defect complex V_O + 2 H near the heterointerface of an amorphous HfO₂ film on amorphous InGaZn₄O₇, z = 0.6 Å into amorphous InGaZn₄O₇, with z = 0 at interface 1 | HSE06 (remark: one site in one model; a nearby site is lower; a lower state of another sort isn't counted; includes a wider rearrangement of the stack; a lower structure may be missing; the passivant doesn't stay bonded at the defect; not checked against measurements) | binding energy (positive if bound) relative to 2 separate atoms of interstitial H 5.8 Å into the amorphous InGaZn₄O₇, Fermi level at the VBM of amorphous InGaZn₄O₇ -0.12 eV | energy gained by binding 2 separate interstitial H atoms from 5.8 Å into a-InGaZn₄O₇ (positive if bound), E_F at the middle of the a-InGaZn₄O₇ band gap -0.12 eV
the gas-phase dissociative ionization e⁻ + IrH2Cl2 → IrHCl2⁺ + H + 2 e⁻ | B2GP-PLYP-D3(BJ)//ωB97X-D3(BJ) (remark: not checked against measurements) | thermochemical threshold E_th(0 K) 12.33 eV
gas-phase dissociation AsH2(NHtBu) → AsH2 + NHtBu | PBE0-D3(BJ)//ωB97X-D3(BJ) (remark: not checked against measurements) | bond cleavage energy at 0 K 2.44 eV
ScAl7N8 (space group Cm), Fe on Sc's site, an ordered alloy | r2SCAN | m_loc(Fe), q = 0, PAW-sphere projection 3.88 μB | m_loc(Fe), q = -1, PAW-sphere projection 3.40 μB
amorphous indium gallium zinc oxide with an atomic ratio of In:Ga:Zn = 1:1:2, Zn atom (bonded to 4 O; 3.26 Å from the defect) at interstitial H (charge -1; as H on metal; nearest metals In at 1.8 Å, In at 1.9 Å, Zn at 2.2 Å, Zn at 2.9 Å and Zn at 3.2 Å) | r2SCAN (remark: such values missed their lab check; a learned potential made the glass; usually not the lowest form at this charge; includes a lasting rearrangement of the glass) | ⁶⁷Zn quadrupolar coupling constant C_Q 20.0 MHz | EFG tensor asymmetry 0.65
otherwise H-saturated Si(001)(2×1), reaction SiH2CH3* → SiH* + CH4(g) (elimination from an adsorbed fragment; the group's CH3 leaves with one of its own H atoms) at the two atoms of one dimer (Ge-SiH2CH3 and Ge-H), surface cell area 2.36 nm² | r2SCAN+rVV10 | TS distance between the C and H atoms that become bonded 1.52 Å | TS bond length of the Si–C bond that is cleaved 2.26 Å | TS bond length of the Si–H bond that is cleaved 1.52 Å | lower limit of the transition-state imaginary frequency 1177 cm^-1
reaction RuCp2* → Ru(cyclo[CCHCHCHCH])(Cp)* + H* on Ru(0001) precovered with 10.1 H per nm², 1.59 nm² surface supercell | harmonic transition-state theory on optB88-vdW//rev-vdW-DF2 (remark: the same calculation in rev-vdW-DF2 missed its lab check on clean surfaces' barriers; the search may have missed a lower arrangement of the layer; any barrier to entering the layer is left out; may be too fast, as any rise to the separated fragments isn't counted) | log10 of the reactive sticking coefficient at 300 °C, neglecting site blocking by the layer 0.0
an isolated pair of neutral Kr and Ru atoms, lowest electronic state found, spin-unrestricted | scalar-relativistic r2SCAN (remark: spin-contaminated, so the true ground state's may differ) | N↑ − N↓ at 0.3 Å separation 0.00
gas-phase reaction CuCl(PF3) → CuCl + PF3 | a collision-limit estimate on ωB97M-V//PBE0-D3(BJ) (remark: not checked against measurements; unsure, as CCSD(T) disagrees) | log10 k_∞ (s⁻¹), upper bound, 200 °C 2.4 | log10 k_∞ (s⁻¹), upper bound, 300 °C 5.1 | log10 k_∞ (s⁻¹), upper bound, 400 °C 7.0
gas-phase dissociation HfCpMe⁺ → HfMe + Cp⁺ | ωB97M-V//ωB97X-D3(BJ) (remark: not checked against measurements) | energy change on dissociation at 0 K 6.59 eV
C11b MoSi₂ grain boundary (asymmetric, 60°, planes (9̄ 3 4)/(5̄ 1̄ 20)) | RPBE (remark: not checked against measurements; a lower structure may exist) | grain-boundary energy γ_GB 1.52 J/m2
a Si dangling bond (backed by three C) with added H near the interface of nitrided SiO2 on the polar faces of 4H-SiC, 0.7 Å into the 4H-SiC from interface 1, the Si face, (0001), of 4H-SiC against nitrided SiO2 | r2SCAN (remark: one site in one model; a lower structure may be missing; the same calculation in HSE06 missed its lab check) | binding energy (positive if bound) relative to interstitial H 4.9 Å into the 4H-SiC (Fermi level at the VBM of 4H-SiC) 1.50 eV | binding energy (positive if bound) relative to interstitial H 4.9 Å into the 4H-SiC (Fermi level at mid-gap of 4H-SiC) 3.87 eV | binding energy (positive if bound) relative to interstitial H 4.9 Å into the 4H-SiC (Fermi level at the CBM of 4H-SiC) 2.57 eV
gas-phase dissociative ionization e⁻ + AlCl2(NEtMe) → AlCl(NEtMe)⁺ (rearranged) + Cl + 2 e⁻ | B2GP-PLYP-D3(BJ)//ωB97X-D3(BJ) (remark: not checked against measurements) | thermochemical threshold E_th(0 K) 11.66 eV
a 5-atom Ag cluster on bare ZrN(100), lowest heaped or upright form | r2SCAN+rVV10 (remark: the program warned about an electronic state) | shortest Ag-Ag distance in the cluster 2.68 Å | d_min to surface N 2.40 Å | sum of the Bader charges of the cluster atoms -1.05 e | cluster-projected net spin moment, Hirshfeld scheme 0.0 μB | E_adh, frozen free-cluster reference (positive = bound) 5.56 eV
amorphous indium gallium zinc oxide with an atomic ratio of In:Ga:Zn = 10:1:1, O atom (bonded to 3 In; 3.22 Å from the defect) at an O vacancy holding one H (charge -1; as H on metal; the missing O was bonded to 2 In and 1 Ga; nearest metals Ga at 2.0 Å, In at 2.7 Å, In at 3.0 Å, In at 3.1 Å and In at 3.4 Å) | LAK on r2SCAN geometries (remark: such values missed their lab check; a learned potential made the glass; it may ionize in a larger cell; metals trap two of the electrons, and in HSE06 such forms are almost never as stable as charge +1; includes a lasting rearrangement of the glass) | ¹⁷O NMR quadrupolar coupling parameter C_Q 3.67 MHz
amorphous Al2O3 on β-Ga2O3(-201), Al atom (bonded to 3 O at 1.79 to 1.86 Å and 1 Al at 2.63 Å; 1.6 Å from the defect's centre; 4.7 Å into the amorphous Al2O3 from the interface) at an O vacancy (charge 0; 5.4 Å into the amorphous Al2O3 from the interface) in a stack | PBEsol ΔSCF on HSE06 geometries (remark: atoms' shifts narrowly missed their lab check; one small model of the interface; the glass has partly ordered; the frozen core made Al's shifts 12% off in test molecules) | Al 2p chemical shift relative to the same atom in the absence of the defect -1.14 eV | initial-state contribution to the Al 2p core-level shift relative to the same atom without the defect -0.64 eV | final-state (screening) contribution to the Al 2p binding energy shift relative to the same atom in the defect-free structure -0.50 eV
SiOCN (amorphous, 11 at% H, model formula Si₄₀O₄₀N₁₈C₁₀H₁₄), one Cl2 molecule, most stable site in a single supercell, center 2.32 Å from the nearest unperturbed host atom, shortest guest–host distance d(Cl–H) = 2.40 Å, static | r2SCAN+rVV10 (remark: the glass is a bond-switching model; for the intact gas, which may also react with the glass) | net AIM charge on the molecule -0.06 e | guest molecule bond length 2.005 Å | maximum atomic displacement of the glass 0.19 Å | E_strain (glass) 0.06 eV
isolated C⁰–Y⁰ atom pair, ΔE = E_pair − ΣE_atom, lowest electronic state identified | scalar-relativistic PBE0 (remark: not checked against measurements) | interaction energy ΔE_int at 1.5 Å -0.817 eV | interaction energy ΔE_int at 1.6 Å -2.233 eV
Al (space group Fm-3m), Ti-F pair (Ti on Al's site and F off-centre on a vacant Al site), 108-site supercell | RPBE on rescaled r2SCAN geometries (remark: the same calculation in r2SCAN missed its lab check on indium's pairs in Cu and Ag; takes r2SCAN's k-mesh correction, which is too large for this functional; may include binding to the vacancy beside F; the interaction reaches far, so further shells and periodic images may matter; may not be converged with the k-mesh) | binding energy E_b in the most energetically favorable arrangement identified (positive values indicate attraction) 0.116 eV
GaN(101̄0) surface terminated by one NH₂ per top-layer Ga and one H per top-layer N, reaction N-H* + N-GaMe2* → (N)2GaMe* + CH4 (later ligand exchange; following N-H* + GaMe3 → N-GaMe2* + CH4; the grafted Ga is bonded to one N and one NH2 of the surface), surface cell area 0.99 nm² | r2SCAN+rVV10 (remark: other bonds change too) | difference in zero-point energy between the separated products and the reactant state (products minus reactant) -0.09 eV
W (space group Im-3m), Ru on W's site | optB86b-vdW on r2SCAN geometries (remark: not checked against measurements) | E_sol(Ru) vs. bulk Ru 0.84 eV
Os (space group P63/mmc), slip by 1/3[2-1-10] on (0001) | PBEsol on r2SCAN geometries (remark: not checked against measurements) | unstable stacking fault energy γ_usf with relaxation only normal to the slip plane 2046 mJ/m²
t-ZrO₂:Al (P42/nmc) with 6.25% Al on the cation sublattice and 1.56% charge-compensating V_O on the O sublattice, +1% biaxial strain relative to the polar phase's (111) plane, lowest-energy orientation for this phase, one Zr₃₀Al₂O₆₃ SQS cell | HSE06 on r2SCAN+rVV10 geometries (remark: the same calculation in r2SCAN+rVV10 missed its lab check) | energy above the polar Pca2_1 film 9.3 meV per formula unit
amorphous indium gallium zinc oxide with an atomic ratio of In:Ga:Zn = 1:3:6, In atom (bonded to 5 O at 2.04 to 2.25 Å), quenched, defect-free, sample ID 4 | r2SCAN (remark: such values missed their lab check, which had only other elements; a learned potential made the glass) | C_Q (e²qQ/h) of ¹¹⁵In 242 MHz | EFG tensor asymmetry 0.70